Relaxed structures from a DFT study of a free-standing (110) film of 6 cation layers cut from tetragonal (P42/nmc) Hf0.5Zr0.5O2; indexed on a 3.6 × 3.6 × 5.2 Å cell, Hf and Zr in alternate planes, with 2 HF taken up on each face per 26 Å² cell

They can include metastable forms, forms that only their symmetry keeps from distorting, and reference structures, such as a clean host or a free molecule. Many lattices were held, and may come from another functional. Learned potentials proposed many of the starting structures, and made any amorphous part.

A film (4 F, 4 H, 6 Hf, 24 O and 6 Zr atoms), relaxed in r2SCAN+rVV10:
44
Lattice="5.0625 0 0 0 5.1806 0 0 0 30.1" pbc="T T F"
H 2.087 2.923 6.991
H 4.624 4.856 7.004
O 1.483 3.549 7.405
O 4.02 4.219 7.405
F 0.97 1.076 7.725
F 3.526 1.548 7.742
Hf 5.034 2.755 8.628
Zr 2.501 5.033 8.637
O 3.314 3.352 9.68
O 0.766 4.424 9.653
O 3.296 0.736 10.309
O 0.789 1.867 10.278
Zr 0.015 0.15 11.319
Hf 2.544 2.441 11.329
O 1.266 3.784 12.323
O 3.795 3.968 12.334
O 1.263 1.219 12.692
O 3.795 1.393 12.704
Hf 0.005 2.748 13.691
Zr 2.541 5.026 13.704
O 3.262 3.275 14.711
O 0.704 4.491 14.676
O 3.235 0.688 15.423
O 0.731 1.903 15.389
Zr 0.009 0.152 16.395
Hf 2.536 2.43 16.408
O 1.264 3.785 17.395
O 3.794 3.959 17.408
O 1.263 1.21 17.766
O 3.796 1.394 17.776
Hf 0.012 2.738 18.77
Zr 2.546 5.029 18.78
O 3.319 3.311 19.821
O 0.764 4.443 19.79
O 3.296 0.755 20.447
O 0.782 1.827 20.42
Zr 5.031 0.145 21.462
Hf 2.502 2.423 21.471
F 0.994 3.63 22.357
F 3.501 4.102 22.375
O 1.488 0.959 22.695
O 4.013 1.629 22.694
H 2.092 0.322 23.095
H 4.617 2.255 23.109
